Calculated properties

With DFT (r2SCAN), we obtain for SrF2 (P-62m) a ΔHf of -4.21 eV/atom. Measurements on SrF2 (Fm-3m) find a formation enthalpy of -1216.3 kJ/mol (298 K).